DFT results

aqueous [MoO2(C2HO4)(C2H2O4)(C2O4)]⁻, distorted octahedral, singlet, ligand bound by 4 carboxyl O, protonated at carboxyl O ×3; ligand, in any protonation state: oxalate; B3LYP-D4/C-PCM with no outer waters; highest harmonic vibrational frequency: 3675 cm^-1
Ta solute atom at the Σ3 (112) symmetric tilt grain boundary about [1-10] in fcc Ir, energetically preferred site, 0.72 nm² of boundary area per solute atom; r2SCAN meta-GGA; d_min(Ta-Ir) at the Ta solute: 2.69 Å; QTAIM charge of the Ta solute: 1.76 e; Voronoi atomic volume of segregated Ta: 14.2 Å3
In dangling-bond defect (two In–P back bonds, one In–O) in the interfacial region of HfO2 on In-terminated InP(001), 0.9 Å into the InP from interface 2, the lower cation-terminated (001) face of InP against HfO2, total charge +1, reaction: In-H → bare In + H in a nearby bond; r2SCAN meta-GGA (remark: one path at one site in one model; more than one step, with one saddle converged; the products have a lower arrangement; only H's modes are counted; not checked against measurements); zero-point energy of the transition state minus that of the reactant state, with hydrogen: -0.021 eV; change in forward barrier height due to zero-point energy, deuterated: -0.015 eV; zero-point contribution to the barrier of the back reaction with hydrogen: -0.065 eV; ΔE_ZPE,rev (D): -0.046 eV; change in reaction energy due to zero-point energy, for hydrogen: 0.043 eV; ZPE correction to ΔE_rxn with D in place of H: 0.031 eV
reactant adduct in the vapor-phase ligand-exchange step SiF2(CH3)2 + Al(CH3)3 → SiF(CH3)3 + Al(CH3)2F, spin-zero state; PBE0-D3(BJ)//ωB97X-D3(BJ) (remark: not checked against measurements); H(298 K) − ΣH(free reactants, 298 K): -38.9 kJ/mol
zincblende Si0.5Ge0.5 (F-43m), Tc-for-Si substitution (Tc_Si), an ordered alloy, charge 0, spin 1/2, about D2d symmetry, nucleus: Tc with 4 Ge at 2.42 to 2.43 Å, part of the defect and with the most spin; HSE06 hybrid DFT (remark: transition-metal guests' couplings missed their lab check; the orbital term is left out, and may be large); a_iso for technetium-99: -198 MHz; ⁹⁹Tc dipolar hyperfine constant b (A∥ = a + 2b): 98.9 MHz
pristine amorphous InGaZnO4, reaction N2H4 → NHNH2* + H* (dissociative adsorption), 1.16 nm² supercell; HSE06-D3(BJ)//r²SCAN+rVV10 (remark: one patch of a glass that a learned potential made); calculated pre-reaction bandgap of the thin slab with surface states included: 2.99 eV; vacuum-referenced highest occupied level of the unreacted slab: -8.03 eV; slab LUMO energy relative to vacuum before the reaction step: -5.04 eV; calculated thin-slab Eg at the TS including surface states: 3.13 eV; calculated band gap of the thin slab with adsorbed products (surface states included): 2.93 eV
GaN in the NaCl (B1) structure containing 37.5% magnesium and 12.5% tungsten on the metal sites, fully relaxed Ga24Mg18W6N48 supercell, one special quasi-random structure; r²SCAN+rVV10 (remark: this method missed its lab check); relative energy (wurtzite phase = 0): 170.1 meV per formula unit
a free-standing (100) film of 6 cation layers cut from polar orthorhombic (Pca21) HfO2, polar axis c, 1×2 cell, bare, doped with 1 Ba for Hf and 1 O vacancy per 51 Å² cell, dopants in the second cation layer; LDA on r²SCAN+rVV10 geometries (remark: the same calculation in r2SCAN+rVV10 missed its lab check; includes a lasting rearrangement of the host); Ba segregation energy, middle-of-film reference, negative if energetically favored: -0.931 eV per Ba